DFT results

formula & case & functional & remark & initial-state O 1s core-level binding energy shift relative to the O average in the defect-free film [eV] & change in the atom's initial-state O 1s binding energy on introducing the defect [eV] \\
\hline
amorphous InGaZnO4 of low density (4.75 g/cm³) & O atom (bonded to 2 In and 1 Ga; 2.97 Å from the defect) at an O vacancy holding one H (charge +1; as H on metal; the missing O was bonded to 2 In and 1 Ga; nearest metals Ga at 1.9 Å, In at 2.1 Å, In at 2.5 Å, Ga at 3.3 Å and In at 3.7 Å) & DFT (r2SCAN) & not checked against measurements; a learned potential made the glass; without the cell's charged background, about 0.2 eV higher per unit of positive charge; with the core hole its sign may differ & 0.41 & 0.43 \\